Crystal  Case  Functional  Wiberg bond order of the Ge–O(carboxyl) bond  Wiberg bond index (WBI) for Ge–N(ligand ring)  Lowest Ge–OH Wiberg bond index  Largest Wiberg index between germanium and any coordinated OH⁻  WBI for the Ge–O_water bond
[Ge(C6H4NO2)(OH)3(H2O)] in aqueous solution  distorted octahedral, singlet, ligand bound by 1 carboxyl O and 1 ring N; ligand, in any protonation state: picolinate  ωB97M-V/SMD//B3LYP-D4 with no outer waters  0.47  0.43  0.67  0.69  0.22